DFT results

[r2SCAN] Sc3Mg2Cu3 (Immm, #71): interband ε2 (0.5 eV) = 63, interband ε2 (0.75 eV) = 32, interband ε2 (1 eV) = 22, interband ε2 (1.25 eV) = 20, interband ε2 (1.5 eV) = 18, interband ε2 (2 eV) = 12
[r2SCAN] MgPdAu6 (P-6m2): resistivity times mean free path along worst axis = 12.0 ×10⁻¹⁶ Ω m²
[r2SCAN] LiAm5Se8 (I-4, #82): magnetisation = 1.02 T, spin polarisation at Fermi level = 100 %
[r2SCAN] Ti6IrCu (I4/mmm, #139): mean Bader basin volume (Ti) = 14.2 Å³, mean Bader basin volume (Ir) = 24.8 Å³, mean Bader basin volume (Cu) = 16.1 Å³